First-principles data

When the gas-phase dissociative electron attachment e⁻ + Al(iPr)Cl → AlCl + iPr⁻ is calculated with PBE0-D3(BJ)//ωB97X-D3(BJ) (remark: not checked against measurements), the thermochemical reaction threshold ΔE(0 K) is 1.53 eV.
When the ionizing collision of an electron with a free ZrI4 molecule producing ZrI3 + I⁺ + 2e is calculated with ωB97M-V//ωB97X-D3(BJ) (remark: not checked against measurements; includes a large, rough spin-orbit shift), the thermochemical reaction threshold ΔE(0 K) is 13.53 eV.
We ran B2GP-PLYP-D3(BJ)//ωB97X-D3(BJ) on the Sn(GeH3)Cl2 + Cl⁻ channel of DEA to gaseous Sn(GeH3)Cl3 (remark: not checked against measurements) and found that its thermochemical reaction threshold ΔE(0 K) is 0.12 eV.
When the gas-phase dissociative electron attachment e⁻ + Al(dmae) → Al⁻ + dmae (dmae: 2-dimethylaminoethoxo) is calculated with ωB97M-V//ωB97X-D3(BJ) (remark: not checked against measurements), the thermochemical reaction threshold ΔE(0 K) is 5.00 eV.
We ran CCSD(T)//ωB97X-D3(BJ) on the gas-phase dissociative ionization e⁻ + GaCl(NMe3) → GaCl⁺ + NMe3 + 2 e⁻ (remark: not checked against measurements) and found that its thermochemical reaction threshold ΔE(0 K) is 10.54 eV.
When the dissociative attachment of a free electron to TaH2Cl2 (gas phase, products TaHCl2⁻ and H) is calculated with CCSD(T)//ωB97X-D3(BJ) (remark: not checked against measurements; a ground state's spin is unsure), the thermochemical reaction threshold ΔE(0 K) is 1.90 eV.
When the gas-phase dissociative electron attachment e⁻ + Sn(tBu)(NMe2)3 → Sn(tBu)(NMe2)2⁻ + NMe2 is calculated with B2GP-PLYP-D3(BJ)//ωB97X-D3(BJ) (remark: not checked against measurements), the thermochemical reaction threshold ΔE(0 K) is 0.51 eV.
We ran CCSD(T)//ωB97X-D3(BJ) on the gas-phase dissociative electron attachment e⁻ + ZnHMe → ZnH⁻ + CH3 (remark: not checked against measurements) and found that its thermochemical reaction threshold ΔE(0 K) is 2.38 eV.
When the gas-phase dissociative electron attachment e⁻ + SnEt3 → SnEt2 + C2H5⁻ is calculated with PBE0-D3(BJ)//ωB97X-D3(BJ) (remark: not checked against measurements), the thermochemical reaction threshold ΔE(0 K) is 1.91 eV.
When the gas-phase dissociative electron attachment e⁻ + AlCl(OtBu) → AlCl + OtBu⁻ is calculated with r2SCAN-D4//ωB97X-D3(BJ) (remark: not checked against measurements), the thermochemical reaction threshold ΔE(0 K) is 1.34 eV.
When the gas-phase dissociative ionization e⁻ + GeCl(OMe) → Ge(OMe) + Cl⁺ + 2 e⁻ is calculated with r2SCAN-D4//ωB97X-D3(BJ) (remark: not checked against measurements), the thermochemical reaction threshold ΔE(0 K) is 17.36 eV.
We ran r2SCAN-D4//ωB97X-D3(BJ) on the gas-phase dissociative electron attachment e⁻ + CH2SiMe3 → SiMe3⁻ + CH2 (parent molecule: trimethylsilylmethyl radical) (remark: not checked against measurements) and found that its thermochemical reaction threshold ΔE(0 K) is 3.46 eV.
We ran PBE0-D3(BJ)//ωB97X-D3(BJ) on Ru(OH)(g) + e⁻ → Ru(g) + OH⁻(g) (remark: not checked against measurements; an atom's spin-orbit lowering may be too small) and found that its thermochemical reaction threshold ΔE(0 K) is 1.61 eV.
We ran PBE0-D3(BJ)//ωB97X-D3(BJ) on the formation of the CF2BrCFBr⁺/F⁻ ion pair in electron collisions with free CF2BrCF2Br molecules (parent molecule: 1,2-dibromotetrafluoroethane) (remark: not checked against measurements) and found that its thermochemical reaction threshold ΔE(0 K) is 9.95 eV.
When the gas-phase dissociative ionization e⁻ + SiCl3(OMe) → SiCl2(OMe)⁺ + Cl + 2 e⁻ is calculated with r2SCAN-D4//ωB97X-D3(BJ) (remark: not checked against measurements), the thermochemical reaction threshold ΔE(0 K) is 12.06 eV.
We ran ωB97M-V//ωB97X-D3(BJ) on the gas-phase dissociative ionization e⁻ + Mn(MeCp)(CO)2 → Mn(MeCp)(CO) + CO⁺ + 2 e⁻ (remark: not checked against measurements; a ground state's spin is unsure) and found that its thermochemical reaction threshold ΔE(0 K) is 15.20 eV.
When the gas-phase dissociative ionization e⁻ + C5F12 → n-C3F7 + C2F5⁺ + 2 e⁻ (parent molecule: perfluoropentane) is calculated with B2GP-PLYP-D3(BJ)//ωB97X-D3(BJ) (remark: this method's mean absolute error is over its lab check's limit), the thermochemical reaction threshold ΔE(0 K) is 12.81 eV.
We ran r2SCAN-D4//ωB97X-D3(BJ) on the gas-phase dissociative electron attachment e⁻ + HfCl3(NMe2) → HfCl2(NMe2) + Cl⁻ (remark: not checked against measurements) and found that its thermochemical reaction threshold ΔE(0 K) is 1.72 eV.
When the gas-phase dissociative ionization e⁻ + SiMe2(SiH3) → SiMe(SiH3)⁺ + CH3 + 2 e⁻ is calculated with CCSD(T)//ωB97X-D3(BJ) (remark: not checked against measurements), the thermochemical reaction threshold ΔE(0 K) is 10.55 eV.
When the gas-phase ion-pair formation e⁻ + PH2(NEtMe) → PH2⁻ + NEtMe⁺ (rearranged) + e⁻ is calculated with r2SCAN-D4//ωB97X-D3(BJ) (remark: not checked against measurements), the thermochemical reaction threshold ΔE(0 K) is 6.69 eV.
We ran PBE0-D3(BJ)//ωB97X-D3(BJ) on the gas-phase dissociative ionization e⁻ + OiPr → Me2CO⁺ + H + 2 e⁻ (parent molecule: isopropoxyl radical) (remark: not checked against measurements) and found that its thermochemical reaction threshold ΔE(0 K) is 9.95 eV.
When the Cu(OH2) + Cl⁻ channel of DEA to gaseous CuCl(OH2) is calculated with B2GP-PLYP-D3(BJ)//ωB97X-D3(BJ) (remark: not checked against measurements), the thermochemical reaction threshold ΔE(0 K) is 1.20 eV.
When the gas-phase electron-impact dissociative ionization e + NbI2 → NbI⁺ + I + 2e is calculated with CCSD(T)//ωB97X-D3(BJ) (remark: not checked against measurements; includes a large, rough spin-orbit shift), the thermochemical reaction threshold ΔE(0 K) is 10.56 eV.
We ran PBE0-D3(BJ)//ωB97X-D3(BJ) on the gas-phase ion-pair formation e⁻ + TaCpCl4 → TaCl4⁺ + Cp⁻ + e⁻ (remark: not checked against measurements) and found that its thermochemical reaction threshold ΔE(0 K) is 8.30 eV.
We ran ωB97M-V//ωB97X-D3(BJ) on the gas-phase dissociative ionization e⁻ + GaH3(SMe2) → GaH3 + Me2S⁺ + 2 e⁻ (remark: not checked against measurements) and found that its thermochemical reaction threshold ΔE(0 K) is 9.28 eV.
We ran r2SCAN-D4//ωB97X-D3(BJ) on the gas-phase dissociative electron attachment e⁻ + GaMe(NHtBu) → GaMe + NHtBu⁻ (remark: not checked against measurements) and found that its thermochemical reaction threshold ΔE(0 K) is 1.28 eV.
When the gas-phase dissociative ionization e⁻ + Ru(allyl)Br(CO)2 → Ru(allyl)Br(CO) + CO⁺ + 2 e⁻ is calculated with r2SCAN-D4//ωB97X-D3(BJ) (remark: not checked against measurements), the thermochemical reaction threshold ΔE(0 K) is 15.25 eV.
We ran PBE0-D3(BJ)//ωB97X-D3(BJ) on the gas-phase ion-pair formation e⁻ + HfCl4(OMe2) → HfCl3(OMe2)⁺ + Cl⁻ + e⁻ (remark: not checked against measurements) and found that its thermochemical reaction threshold ΔE(0 K) is 7.11 eV.
When the gas-phase dissociative electron attachment e⁻ + SnMeF2 → SnMeF + F⁻ is calculated with CCSD(T)//ωB97X-D3(BJ) (remark: not checked against measurements), the thermochemical reaction threshold ΔE(0 K) is 0.21 eV.
We ran PBE0-D3(BJ)//ωB97X-D3(BJ) on the dissociative attachment of a free electron to SBr2 (gas phase, products SBr⁻ and Br) (remark: not checked against measurements) and found that its thermochemical reaction threshold ΔE(0 K) is -0.30 eV.
We ran B2GP-PLYP-D3(BJ)//ωB97X-D3(BJ) on the gas-phase dissociative ionization e⁻ + Al(nPr)Cl2 → AlCl2 + nPr⁺ (rearranged) + 2 e⁻ (remark: not checked against measurements) and found that its thermochemical reaction threshold ΔE(0 K) is 10.50 eV.
When the gas-phase dissociative ionization e⁻ + (CH2SiH2)3 → C3H11Si3⁺ (SMILES [CH]1[SiH2]C[SiH2]C[SiH2]1) (rearranged) + H + 2 e⁻ (parent molecule: 1,3,5-trisilacyclohexane) is calculated with r2SCAN-D4//ωB97X-D3(BJ) (remark: not checked against measurements), the thermochemical reaction threshold ΔE(0 K) is 9.95 eV.